Simulation summary

[PET-OMat-S (machine-learned potential)] Sc2AlGaN4 (P3m1), -2.4% uniaxial strain along [1-100]: strain energy per atom = 4.072 meV per atom, axial stress under uniaxial loading (tensile positive) = -4.174 GPa